{"formula": "rutile GeO₂", "sg": "P4₂/mnm, #136", "case": "complex of aluminum replacing germanium and an oxygen-site vacancy, charge 0, spin 1/2, about C2v symmetry, nucleus: O with 3 Ge at 1.88 to 1.91 Å, 3.28 Å from the atom with the most spin, mean of 4 alike", "xc": "HSE06", "remark": "this charge is never the stable one", "Np↑ − Np↓ in the atom's PAW sphere [electrons]": 0.005}
{"formula": "monoclinic ZrO₂", "sg": "P2₁/c, #14", "case": "complex of magnesium replacing zirconium and titanium replacing zirconium, charge -1, spin 1/2, about C1 symmetry, nucleus: O with 3 Zr at 2.03 to 2.18 Å, 2.93 Å from the atom with the most spin", "xc": "HSE06", "remark": "this charge is never the stable one", "Np↑ − Np↓ in the atom's PAW sphere [electrons]": 0.020}
{"formula": "HfO₂", "sg": "Pca2₁, #29", "case": "complex of yttrium replacing hafnium and zirconium replacing hafnium, charge 0, spin 1/2, about C1 symmetry, nucleus: O with 2 Hf at 2.02 to 2.13 Å and 1 Y at 2.43 Å, 2.35 Å from the atom with the most spin", "xc": "HSE06", "remark": "the electron may be partly the host's own", "Np↑ − Np↓ in the atom's PAW sphere [electrons]": 0.308}
{"formula": "θ-Al₂O₃", "case": "complex of nitrogen replacing oxygen and nitrogen replacing oxygen, charge +1, spin 1/2, on the O site with 3 Al at a mean 1.79 Å and the O site with 3 Al at a mean 1.79 Å, about C2h symmetry, nucleus: O with 3 Al at 1.75 to 1.89 Å, 2.98 Å from the atom with the most spin, mean of 4 alike", "xc": "HSE06", "remark": "this charge is never the stable one", "Np↑ − Np↓ in the atom's PAW sphere [electrons]": 0.009}
{"formula": "β-Si₃N₄", "case": "rhodium replacing silicon, charge -2, spin 3/2, about Cs symmetry, nucleus: N with 3 Si at 1.70 to 1.75 Å, 4.53 Å from the atom with the most spin, mean of 2 alike", "xc": "HSE06", "Np↑ − Np↓ in the atom's PAW sphere [electrons]": 0.003}
{"formula": "α-quartz SiO₂", "case": "complex of magnesium replacing silicon and tin replacing silicon, charge -1, spin 1/2, about C1 symmetry, nucleus: O with 1 Sn at 1.93 Å and 1 Mg at 2.01 Å, with the most spin", "xc": "HSE06", "remark": "HSE06, which gave the structure, may spread the hole too far", "Np↑ − Np↓ in the atom's PAW sphere [electrons]": 0.526}
{"formula": "bixbyite In₂O₃", "sg": "Ia3̄, #206", "case": "complex of nitrogen replacing oxygen and titanium replacing indium, charge +3, spin 1/2, on the In site with 6 O at a mean 2.19 Å, about C1 symmetry, nucleus: N with 1 O at 1.34 Å, 1 Ti at 1.97 Å and 1 In at 2.52 Å, part of the defect and with the most spin", "xc": "HSE06", "Np↑ − Np↓ in the atom's PAW sphere [electrons]": 0.423}
{"formula": "hafnon (HfSiO₄)", "case": "germanium replacing hafnium, charge +1, spin 1/2, about C1 symmetry, nucleus: O with 1 Si at 1.67 Å and 1 Hf at 2.16 Å, with the most spin", "xc": "HSE06", "Np↑ − Np↓ in the atom's PAW sphere [electrons]": 0.608}
{"formula": "alpha-GaN", "case": "complex of iron replacing gallium and a nitrogen interstitial, charge -1, spin 3/2, about Cs symmetry, nucleus: N with 3 Ga at 1.91 Å and 1 Fe at 2.10 Å, 2.1 Å from the atom with the most spin", "xc": "HSE06", "Np↑ − Np↓ in the atom's PAW sphere [electrons]": 0.031}
{"formula": "sinoite (Si₂N₂O)", "case": "complex of carbon replacing nitrogen and phosphorus replacing silicon, charge -1, spin 1/2, about C1 symmetry, nucleus: N with 2 Si at 1.72 to 1.73 Å and 1 P at 1.74 Å, 1.74 Å from the atom with the most spin", "xc": "HSE06", "remark": "this charge is never the stable one", "Np↑ − Np↓ in the atom's PAW sphere [electrons]": 0.016}
{"formula": "wurtzite AlN", "sg": "P6₃mc, #186", "case": "molybdenum replacing aluminum, charge +2, spin 1/2, about Cs symmetry, nucleus: N with 1 Mo at 1.88 Å and 3 Al at 1.95 to 2.01 Å, 1.88 Å from the atom with the most spin", "xc": "HSE06", "Np↑ − Np↓ in the atom's PAW sphere [electrons]": -0.003}
{"formula": "h-BN", "sg": "P6₃/mmc, #194", "case": "complex of aluminum replacing boron and a nitrogen-on-boron antisite defect, at the measured lattice, charge +1, spin 1/2, about C1 symmetry, nucleus: N with 1 N at 1.34 Å, 1 B at 1.46 Å and 1 Al at 1.80 Å, 1.34 Å from the atom with the most spin", "xc": "HSE06", "Np↑ − Np↓ in the atom's PAW sphere [electrons]": 0.083}
{"formula": "ordered Hf₀.₅Zr₀.₅O₂", "sg": "Pc, #7", "case": "platinum replacing hafnium, polar orthorhombic phase, Hf and Zr in alternate (001) planes, charge +1, spin 1/2, about C1 symmetry, nucleus: O with 1 Pt at 1.92 Å, 1 Zr at 2.38 Å and 1 Hf at 2.43 Å, with the most spin", "xc": "HSE06", "Np↑ − Np↓ in the atom's PAW sphere [electrons]": 0.505}
{"formula": "A-type La₂O₃", "case": "complex of silicon replacing lanthanum and an oxygen-site vacancy, charge +2, spin 1/2, on the O site with 6 La at a mean 2.73 Å, about Cs symmetry, nucleus: O with 1 Si at 1.65 Å and 3 La at 2.65 to 2.84 Å, 5.35 Å from the atom with the most spin, mean of 2 alike", "xc": "HSE06", "Np↑ − Np↓ in the atom's PAW sphere [electrons]": 0.005}
{"formula": "wurtzite ZnO", "case": "complex of sulfur replacing oxygen and a zinc-site vacancy, charge -1, spin 1/2, about Cs symmetry, nucleus: O with 3 Zn at 1.90 Å, 2.99 Å from the atom with the most spin", "xc": "HSE06", "remark": "this charge is never the stable one", "Np↑ − Np↓ in the atom's PAW sphere [electrons]": 0.087}